Computed values

crystal & case & theory & remark & stable charge state at the VBM of 4H-SiC [e] & most stable charge state when E$_{F}$ lies at the CBM of 4H-SiC [e] \\
\hline
Si vacancy with 2 N in place of 2 C beside it near the interface of SiO2 on the polar faces of 4H-SiC & in the 4H-SiC, 3.2 Å away from interface 1 with SiO$_{2}$, Si face (0001) & TASK & one site in one model; shallow levels aren't counted; a broken-symmetry spin state & 0.00 & -2 \\